Simulation summary

formula	system	theory	remark	log10(net TOF / s⁻¹) at 150 °C, without competing reactions	log10(net TOF / s⁻¹) at 250 °C, without competing reactions	log10(net TOF / s⁻¹) at 350 °C, without competing reactions	log10(net TOF / s⁻¹) at 450 °C, without competing reactions
methylated a-SiO2 representing SiOCH, with surface densities of 2.8 nm⁻² for Si-CH3 and 1.4 nm⁻² for OH	reaction OH* + FC6H4NH2 → C6H5FN* + H2O, 1.45 nm² cell, gas at 10 Pa	transition-state theory on r2SCAN+rVV10	this method missed its lab check on sticking probabilities; one patch of a glass that a learned potential made; the slab may have a lower form; with estimated vibrations	-11.8	-9.9	-8.6	-7.6